Calculated properties

With PBE0-D3(BJ)//ωB97X-D3(BJ), we obtain for gaseous MnCp(CO)(SMe2) (name: carbonyl(cyclopentadienyl)(dimethyl sulfide)manganese) (remark: not checked against measurements; a ground state's spin is unsure) an adiabatic ionization energy (AIE) of 5.59 eV, an adiabatic electron affinity for forming the anion as weakly bound fragments of 0.38 eV and a vertical electron detachment energy of the weakly bound anionic fragment complex of 1.16 eV.
With ωB97M-V//ωB97X-D3(BJ), we obtain for gaseous Mn(hfac) (name: (hexafluoroacetylacetonato)manganese) (remark: not checked against measurements) an adiabatic ionization energy (AIE) of 6.99 eV.
With B2GP-PLYP-D3(BJ)//ωB97X-D3(BJ), we obtain for gaseous NiH(dmamp) (name: (1-dimethylamino-2-methyl-2-propoxo)hydridonickel) (remark: not checked against measurements; spin-contaminated) an adiabatic ionization energy (AIE) of 8.19 eV.
With CCSD(T)//ωB97X-D3(BJ), we obtain for gaseous CoCl2(SMe2) (name: dichloro(dimethyl sulfide)cobalt) (remark: not checked against measurements; a ground state's spin is unsure) an adiabatic ionization energy (AIE) of 8.91 eV.